formula & symmetry & case & theory & remark & result \\
\hline
α-alumina & - & vacancy–nitrogen defect pair (V$_\text{Al}$–N$_\text{O}$), q = -1, point group C1 & r²SCAN & - & bond length N-O (at the defect) 1.444 Å; net spin moment 1 μB \\
cubic scandium oxide & #206 & nitrogen–magnesium defect pair (N$_\text{O}$–Mg$_\text{Sc}$), q = +1, point group C1 & RPBE at r²SCAN's lattice & - & bond length N-O (at the defect) 1.411 Å; mean distance from Mg to 4 O neighbours (for the defect's Mg) 2.052 Å \\
Rh(111) (clean surface) & - & N atom (bonded to O and Co) of intact adsorbed Co(CO)3(NO), 1.01 nm⁻² coverage & r²SCAN+rVV10 & at best metastable, as a reacted form is lower & bond length N-O 1.14 Å; bond length N-Co 1.62 Å; height above the adsorbate-free surface's top heavy atom 3.8 Å \\
β-gallium oxide & - & nitrogen–lithium defect pair (N$_\text{O}$–Li$_\text{Ga}$), net charge +1, O and Ga sites with coordination numbers 3 and 4 respectively, defect symmetry C1 & r²SCAN & - & bond length N-O (at the defect) 1.278 Å; mean distance from Li to 2 O neighbours (for the defect's Li) 1.789 Å; net spin moment 2 μB \\
ordered Hf$_{0.5}$Zr$_{0.5}$O$_2$ & #7 & nitrogen–lanthanum defect pair (N$_\text{O}$–La$_\text{Zr}$), polar orthorhombic phase, alternating Hf and Zr (001) planes, 0 charge state, 3-fold coordinated O site, C1 symmetry & RPBE at r²SCAN's lattice & - & bond length N-O (at the defect) 1.542 Å \\